Calculated properties

In the lab, S2 Ti1 (P-3m1) shows a static permittivity of 80.1 (in the basal plane, lattice plus electronic part, without free carriers, infrared reflectivity). According to HSE06+D3, S2 Ti1 (P6_3/mmc) has a total (electronic + ionic) dielectric constant of 12.8.

At the r²SCAN level, Cu1 P1 Se1 Th1 (P3m1) shows a formation energy of -1.22 eV/atom.

At the r2SCANh level, Hf1 N1 O3 Ta1 (P2_1) shows a total (electronic + ionic) dielectric constant of 19.8.

According to r²SCAN, La4Sc3AlO12 (P-1) has a formation energy of -3.76 eV/atom.

At the r2SCAN+DMFT at 600 K with a fixed double counting, paramagnetic, with an assumed rate for phonons level, Fe6GeTe6S2 (C222) (remark: with mostly assumed scattering) shows a ρ_DMFT(600 K) of 345 uOhm cm and a paramagnetic DMFT Seebeck coefficient at 600 K of 23 μV K⁻¹.

According to a fit to the RPA's screening (on r2SCAN's bands), Cs4Te3S3 (P21) has a screening parameter of 1.13 Å⁻¹.

At the r2SCAN+rVV10 level, Ge1 Hg2 Te4 (Pmn2_1) shows a formation energy of -0.11 eV/atom.

At the r²SCAN level, Ca4 Mg1 Sr5 Te10 (R-3m) shows a bulk modulus B of 38 GPa.

At the r2SCAN+U level, Ba2 Cu2 O10 Pt1 Sr1 Y2 (C2/m) shows a computed bandgap energy of 1.90 eV.

According to r²SCAN, Tc(10-12) surface (P6_3/mmc) has a γ_surf of 2.98 J m⁻².

According to r²SCAN, Ag1 Ir1 Li2 (Fm-3m) has a formation energy of 0.10 eV/atom.

According to r²SCAN, Co1 O3 Pt1 (R-3) has a shear modulus G of 61 GPa and an E of 165 GPa.

At the r²SCAN level, Ba2 Bi1 Ir1 O6 (C2/m) shows a highest Γ-point phonon frequency without LO–TO splitting of 696 1/cm.

At the HSE06 with spin-orbit coupling level, B3 Be2 La1 O8 (P1) shows a computed bandgap energy of 6.82 eV.

According to Boltzmann equation in r2SCAN, with Ba's mass set to 87.6, Ba2AlNbO6 (Fm-3m) (temperature: 600, mass of: Ba, mass: 87.6) has a share of κ_lat due to interband phonon tunnelling at 600 K (r2SCAN, Boltzmann equation, mass substitution on one element) of 16.00 %, a four-phonon contribution to the total scattering rate of heat-carrying phonons at 600 K with one element's mass modified (BTE, r2SCAN) of 9.0 %, a phonon mean free path at 50% cumulative lattice thermal conductivity at 600 K (BTE, r2SCAN, one element's mass changed) of 12.0 nm, a r2SCAN phonon thermal conductivity in the a direction at 600 K from Boltzmann transport theory with one element's mass artificially altered of 4.35 W m-1 K-1, a b-axis lattice thermal conductivity at 600 K (BTE, r2SCAN) with the atomic mass of one element changed of 4.35 W m-1 K-1 and a c-axis lattice thermal conductivity at 600 K from the Boltzmann transport equation in r2SCAN with the atomic mass of one element altered of 4.35 W m-1 K-1.

According to HSE, K1 Sb1 Sn1 (P6_3mc) has a formation energy of -0.35 eV/atom.

According to r2SCAN, with independent particles, W2CuGaAl4 (Pmm2) has an Im(ñ) of the film at 365 nm of 2.70 and a n_film(365 nm) of 3.98.

At the HSE level, Ca2 Ge1 Sn1 Te4 (Cmmm) shows a computed direct band gap of 0.81 eV.

According to r2SCAN+rVV10, In4 S5 (I4/m) has a ρ_calc of 5.19 g/cm^3, a decomposition energy (negative if stable) of 75 meV/atom, a cohesive energy (E_coh) of 3.55 eV/atom and a N(EF) of 0.19 per eV per atom.

At the r²SCAN level, Cu5Ga2Al3O10 (R-3m) shows a ρ_calc of 5.63 g/cm^3, a decomposition energy (negative if stable) of 9 meV/atom and a cohesive energy (E_coh) of 5.18 eV/atom.

Experiment gives CuAlTe2 (I-42d) a refractive index of 3.3 (chalcopyrite). According to HSE06+D3, of the electrons alone, at long wavelengths, chalcopyrite CuAlTe2 has a birefringence δ of 0.008 and a RI of 2.777.

According to r2SCAN+rVV10 with the gap of HSE06, with independent particles, Zn2Ru5Te12 (Pmn21) (gap: HSE06, wavelength: 365, period: 100, width: 30, height: 100) has a n_film(365 nm) of 4.13 and an Im(ñ) of the film at 365 nm of 2.34.

According to r2SCAN+rVV10, CsPb2I5 (Cmmm) has a wavenumber of the softest optical phonon of 13 1/cm, a highest Γ-point phonon frequency including LO–TO splitting of 132 1/cm and a vibrational frequency of cesium moving in phase with its own copies of 28 1/cm.

At the r²SCAN level, C49 HfSi2 (Cmcm) shows an rms Fermi velocity of 6.67 10⁵ m/s, a plasma frequency ωp along a of 4.16 eV, a plasma frequency for light polarized along b of 2.66 eV and a Drude plasma frequency for E ∥ c of 4.67 eV.

At the r²SCAN level, Fe1 O1 Pr1 S2 (Pbcm) (remark: 4f moments left out) shows a magnetic moment of 0.00 μB/atom.

At the HSE level, zircon-type TbVO4 (remark: 4f levels left out) shows a computed direct band gap of 4.49 eV and a computed band gap with SOC of 4.49 eV.

At the r2SCAN+rVV10 level, Ge1 S4 Tl2 (P2_1/c) shows a bulk modulus B of 22 GPa.

According to GGA-PBEsol, DyAs (Fm-3m) has a shear modulus G of 56 GPa and an E of 138 GPa.

According to r²SCAN, Hf2 Li1 N3 (Immm) has a shear modulus G of 139.6 GPa and an E of 340 GPa.

According to r²SCAN, Cu3 Hf1 (Pmmn) has a shear modulus G of 44 GPa and an E of 120 GPa.

According to r2SCAN+rVV10, the (0001) surface of Tl2CaTe2 (R-3m) has an IP of 3.58 eV.

According to r²SCAN, TiVRe2 (Fm-3m) has a computed bandgap energy of 0.00 eV.